Computed values

cubic BAs, Mn-on-B substitution, total magnetization (μB): 4 for q = 0, 5 for q = -1 by HSE06 + one-dimensional multiphonon theory (remark: from an extrapolated curve; other routes probably dominate; such values missed their lab check badly, and real capture can be far faster) -> direct multiphonon-emission cross section for valence-band hole capture at 300 K, q = -1 1.4e-18 cm², direct multiphonon-emission cross section for valence-band hole capture at 150 K, q = -1 2.9e-20 cm², direct multiphonon-emission cross section for valence-band hole capture at 450 K, q = -1 1.8e-17 cm², hole capture coefficient C_p at 300 K by direct multiphonon capture, initial charge state -1 2.4e-11 cm³/s, apparent activation energy E_σ for hole capture at charge -1, from the cross-section near 300 K 0.16 eV
β-Si3N4, vacancy on the N sublattice neighboring an interstitial H atom, N site surrounded by 3 Si atoms averaging 1.73 Å away, m_tot(q = 0) = 0 μB, m_tot(q = -1) = 1 μB, q = -1 not in its ground-state configuration by r²SCAN + one-dimensional multiphonon theory with HSE06 coupling (remark: one charge is never the lowest (negative U); from an extrapolated curve; such values missed their lab check badly, and real capture can be far faster) -> direct MPE electron capture cross section at 300 K (initial charge 0) 5.6e-16 cm²
4H-SiC in P63mc, As on Si's site next to a vacancy of Si, on the quasi-cubic site of Si and the quasi-cubic site of Si, net spin 2 μB at charge -1 and 1 μB at charge -2 by r²SCAN + one-dimensional multiphonon theory with HSE06 coupling (remark: the spin is unsure; from an extrapolated curve; such values missed their lab check badly, and real capture can be far faster) -> direct MPE electron capture cross section at 300 K (initial charge -1) 3.1e-20 cm²
ordered Hf0.5Zr0.5O2 in Pc, Al-on-Zr substitution neighboring an interstitial H atom, spin-polarized, total moment 1 μB at charge state -1 and 0 μB at charge state -2, not the lowest-energy structure but a metastable one at charge state -2 by HISS + one-dimensional multiphonon theory with HSE06 coupling (remark: one charge is never the lowest (negative U); such values missed their lab check badly, and real capture can be far faster) -> direct MPE electron capture cross section at 300 K (initial charge -1) 1e-19 cm²
baddeleyite (ZrO2), La-on-Zr substitution, total magnetization (μB): 2 for q = +1, 1 for q = 0 by DD-r²SCAN + one-dimensional multiphonon theory with HSE06 coupling (remark: the same atoms are lower as another defect; the host also self-traps holes; from an extrapolated curve; near or past the s-wave limit, so it only shows fast capture; such values missed their lab check badly, and real capture can be far faster) -> direct multiphonon-emission cross section for valence-band hole capture at 300 K, q = 0 6.7e-14 cm²
baddeleyite-type HfO2, interstitial Ni atom, total magnetization (μB): 1 for q = +1, 0 for q = 0 by HSE06 + one-dimensional multiphonon theory (remark: a lower electronic state was found; one vibration describes it poorly; other routes probably dominate; such values missed their lab check badly, and real capture can be far faster) -> direct MPE electron capture cross section at 300 K (initial charge +1) 2.7e-18 cm², direct MPE electron capture cross section at 150 K (initial charge +1) 8.8e-22 cm², direct MPE electron capture cross section at 450 K (initial charge +1) 4.7e-17 cm², electron capture coefficient C_n at 300 K by direct multiphonon capture, initial charge state +1 2.5e-11 cm³/s, apparent activation energy for thermally activated electron capture, from σ_n(T) near 300 K, capture at charge +1 0.22 eV
hexagonal La2O3 in P-3m1, Sb on La's site, net spin 0 μB at charge 0 and 1 μB at charge -1 by HSE06 + one-dimensional multiphonon theory (remark: one charge is never the lowest (negative U); from an extrapolated curve; such values missed their lab check badly, and real capture can be far faster) -> direct MPE electron capture cross section at 300 K (initial charge 0) 1e-19 cm², direct MPE electron capture cross section at 150 K (initial charge 0) 1e-22 cm², direct MPE electron capture cross section at 450 K (initial charge 0) 1.4e-18 cm², electron capture coefficient C_n at 300 K by direct multiphonon capture, initial charge state 0 1.2e-12 cm³/s, apparent activation energy for thermally activated electron capture, from σ_n(T) near 300 K, capture at charge 0 0.20 eV
beta-Ga2O3 in C2/m, F-on-O substitution neighboring a vacancy on the Ga sublattice, 4 O around the Ga site (mean 1.84 Å) and 3 Ga around the O site (mean 1.91 Å), M = 3 μ_B for charge +1, 2 μ_B for charge 0, charge 0 in its metastable form by DD-r²SCAN + one-dimensional multiphonon theory with HSE06 coupling (remark: the spin is unsure; from an extrapolated curve; other routes probably dominate; such values missed their lab check badly, and real capture can be far faster) -> direct MPE electron capture cross section at 300 K (initial charge +1) 1.1e-22 cm²
cassiterite (SnO2), Re-on-Sn substitution, total magnetization (μB): 0 for q = +3, 1 for q = +2 by DD-r²SCAN + one-dimensional multiphonon theory with HSE06 coupling (remark: the repulsion is overstated; such values missed their lab check badly, and real capture can be far faster) -> direct multiphonon-emission cross section for valence-band hole capture at 300 K, q = +2 4e-23 cm²
O1 Zn1, P-on-O substitution, total magnetization (μB): 1 for q = +6, 0 for q = +5 by DD-r²SCAN + one-dimensional multiphonon theory with HSE06 coupling (remark: it has rearranged away from the named sites; the same atoms are lower as another defect; an unsure charge correction; from an extrapolated curve; other routes probably dominate; such values missed their lab check badly, and real capture can be far faster) -> direct MPE electron capture cross section at 300 K (initial charge +6) 2.2e-24 cm²
diamond cubic Si in Fd-3m, Pt on Si's site next to Sb on Si's site, net spin 1 μB at charge 0 and 0 μB at charge -1 by HSE06 + one-dimensional multiphonon theory (remark: the spin is unsure; such values missed their lab check badly, and real capture can be far faster) -> direct MPE electron capture cross section at 300 K (initial charge 0) 3.6e-15 cm², direct MPE electron capture cross section at 150 K (initial charge 0) 2.8e-15 cm², direct MPE electron capture cross section at 450 K (initial charge 0) 4.2e-15 cm², electron capture coefficient C_n at 300 K by direct multiphonon capture, initial charge state 0 7.5e-08 cm³/s, apparent activation energy for thermally activated electron capture, from σ_n(T) near 300 K, capture at charge 0 0.01 eV
alpha-Al2O3 in R-3c, Be on Al's site, net spin 2 μB at charge +1 and 1 μB at charge 0 by DD-r²SCAN + one-dimensional multiphonon theory with HSE06 coupling (remark: from an extrapolated curve; such values missed their lab check badly, and real capture can be far faster) -> direct multiphonon-emission cross section for valence-band hole capture at 300 K, q = 0 3e-15 cm²
Cd1 Te1, Ge-on-Cd substitution, total magnetization (μB): 0 for q = +2, 1 for q = +1 by HISS + one-dimensional multiphonon theory with HSE06 coupling (remark: from an extrapolated curve; other routes probably dominate; such values missed their lab check badly, and real capture can be far faster) -> direct MPE electron capture cross section at 300 K (initial charge +2) 2e-17 cm²
c-In2O3, interstitial H atom neighboring a native O interstitial, spin-polarized, total moment 1 μB at charge state +2 and 0 μB at charge state +1, not the lowest-energy structure but a metastable one at charge state +1 by r²SCAN + one-dimensional multiphonon theory with HSE06 coupling (remark: the pair isn't bound at some charges; the host also self-traps holes; from an extrapolated curve; the repulsion is overstated; such values missed their lab check badly, and real capture can be far faster) -> direct multiphonon-emission cross section for valence-band hole capture at 300 K, q = +1 7.3e-24 cm²
Al1 N1, Pd-on-Al substitution, total magnetization (μB): 1 for q = +2, 2 for q = +1 by HISS + one-dimensional multiphonon theory with HSE06 coupling (remark: other routes probably dominate; such values missed their lab check badly, and real capture can be far faster) -> direct multiphonon-emission cross section for valence-band hole capture at 300 K, q = +1 1.7e-20 cm²
Ga1 In1 O4 Zn1 in P2/m, vacancy on the Ga sublattice neighboring a vacancy on the O sublattice, cations ordered, O site, first shell of 2 Ga + 2 Zn with mean distance 1.99 Å, m_tot = 1 μB at q = +2 and 2 μB at q = +1, metastable (not lowest-energy) state at q = +2 by DD-r²SCAN + one-dimensional multiphonon theory with HSE06 coupling (remark: may be a broken-symmetry spin state; one charge is never the lowest (negative U); the carrier's state changes on the way, so the curve is extrapolated; from an extrapolated curve; other routes probably dominate; such values missed their lab check badly, and real capture can be far faster) -> direct MPE electron capture cross section at 300 K (initial charge +2) 2.4e-22 cm²
Ga1 N1, In-on-Ga substitution neighboring a vacancy on the Ga sublattice, spin-polarized, total moment 2 μB at charge state -1 and 1 μB at charge state -2, not the lowest-energy structure but a metastable one at charge state -2 by DD-r²SCAN + one-dimensional multiphonon theory with HSE06 coupling (remark: from an extrapolated curve; other routes probably dominate; such values missed their lab check badly, and real capture can be far faster) -> direct MPE electron capture cross section at 300 K (initial charge -1) 2.6e-22 cm², direct multiphonon-emission cross section for valence-band hole capture at 300 K, q = -2 6.8e-23 cm²
alpha-quartz SiO2 in P3221, Hf on Si's site next to interstitial F, net spin 0 μB at charge +1 and 1 μB at charge 0, in a metastable form at charge +1 by HISS + one-dimensional multiphonon theory with HSE06 coupling (remark: the same atoms are lower as another defect; a lower electronic state was found; one vibration describes it poorly; from an extrapolated curve; other routes probably dominate; such values missed their lab check badly, and real capture can be far faster) -> direct MPE electron capture cross section at 300 K (initial charge +1) 3.4e-19 cm²
zinc-blende GaAs in F-43m, Mg on Ga's site next to interstitial H, net spin 1 μB at charge -1 and 0 μB at charge -2, in a metastable form at charge -1 by HISS + one-dimensional multiphonon theory with HSE06 coupling (remark: one charge is never the lowest (negative U); the pair isn't bound at some charges; from an extrapolated curve; other routes probably dominate; such values missed their lab check badly, and real capture can be far faster) -> direct MPE electron capture cross section at 300 K (initial charge -1) 2.4e-23 cm², direct multiphonon-emission cross section for valence-band hole capture at 300 K, q = -2 4.1e-14 cm²
rutile TiO2 in P42/mnm, Fe-on-Ti substitution, total magnetization (μB): 3 for q = +1, 4 for q = 0 by r²SCAN + one-dimensional multiphonon theory with HSE06 coupling (remark: one charge is never the lowest (negative U); the spin is unsure; depends on the cell's size; other routes probably dominate; such values missed their lab check badly, and real capture can be far faster) -> direct MPE electron capture cross section at 300 K (initial charge +1) 1.6e-18 cm²